| formula | symmetry | functional | result |
|---|---|---|---|
| Ba1 Cu2 Li1 P2 | P-3m1, trigonal | r²SCAN | reflectance (450 nm) 28 %; reflectance (550 nm) 25 %; reflectance (633 nm) 28 %; reflectance (650 nm) 29 % |
| Ag1 B2 Pt2 | I4/mmm, tetragonal | r²SCAN | states at Fermi level with spin-orbit coupling 0.24 per eV per atom |
| Cl6 K1 Pu1 Tl1 | Cc, monoclinic | r2SCAN+U | sizes of spin moments (with spin-orbit coupling, Pu) 3.68 μB; net spin moment (with spin-orbit coupling) 3.86 μB per formula unit |
| F4 H7 N1 | R3c, rhombohedral | r2SCAN+rVV10 | theoretical band gap 8.23 eV |